Computed values

According to hybrid DFT (HSE06), B27 titanium monosilicide (under biaxial strain of -0.8% in the (100) plane) (remark: without LO-TO splitting) has a top optical phonon of 481 cm⁻¹.

At the rVV10 level, alpha-oxygen (O) (remark: without LO-TO splitting) shows a top optical phonon of 1495 cm⁻¹.